First-principles data

MoAgNi2 (I4/mmm)
functional: HSE06
calculated energy band gap: 0.00 eV

CoTeI (Pmmn), +1.6% uniaxial strain along [100]
functional: HSE06
calculated energy band gap: 0.00 eV

silver zinc phosphate (AgZnPO4) (I-4), -0.8% equibiaxial strain in (001)
functional: HSE06
calculated energy band gap: 3.81 eV

CsNaLiTaS4 (I-4), pressurized to 1 GPa
functional: GGA-PBEsol
calculated energy band gap: 2.49 eV

RuPt (P4/mmm), under +5.4% shear between [100] and [001]
functional: HSE06
calculated energy band gap: 0.00 eV

2H-molybdenum ditelluride, +0.5% axial strain in the [11-20] direction
functional: HSE06
calculated energy band gap: 1.19 eV
observed: unstrained MoTe2 (P63/mmc): band gap = 1.0 eV (single crystal, resistivity versus temperature)

ordered Cd0.5Mg0.5S0.25Te0.75 (P3m1)
functional: HISS
calculated energy band gap: 2.27 eV

Mg2Zn3CdS2Se4 (P1)
functional: HSE06
calculated energy band gap: 2.85 eV

Be3Hg5S6Se2 (P3m1)
functional: LDA
calculated energy band gap: 0.00 eV

wurtzite MnO (P63mc)
functional: HSE06
remark: not the ground state; doubtful
calculated energy band gap: 0.37 eV
observed: MnO (Fm-3m): band gap = 3.6 eV (298 K)

ScTiRh (P4/nmm)
functional: LDA
calculated energy band gap: 0.00 eV

MgCu2S2 (P-3m1)
functional: DD-RSH-CAM
calculated energy band gap: 2.47 eV

CaO2 (Pa-3)
functional: LMBJ
calculated energy band gap: 6.09 eV

LaCu4Pd (F-43m), constrained to the LaPt4Pd lattice
functional: HSE06
calculated energy band gap: 0.00 eV

Al2TeSe4 (I4/m), pressurized to 0.5 GPa
functional: HSE06
calculated energy band gap: 2.22 eV

Tl2SrPbBr6 (R3)
functional: LDA
calculated energy band gap: 3.08 eV

Ti3Ru4Al (Pmmm)
functional: WC
calculated energy band gap: 0.00 eV

Ge2BiNbO6 (R3)
functional: r2SCAN+rVV10
calculated energy band gap: 1.99 eV

Ag2TeI4 (I4/m)
functional: HSE06
calculated energy band gap: 2.46 eV

TiNb2Sb (P42/mmc)
functional: HSE06
calculated energy band gap: 0.00 eV

In2GaAuO6 (P-1)
functional: r2SCAN0+SOC
calculated energy band gap: 4.28 eV

ScCuSe2 (C2/m)
functional: HSE06
calculated energy band gap: 1.63 eV

CsScBiH (P3m1)
functional: HSE06
calculated energy band gap: 2.37 eV

ordered Sc0.5In0.5N (Pmmn), -1% axial strain in the [001] direction
functional: HSE06
calculated energy band gap: 3.00 eV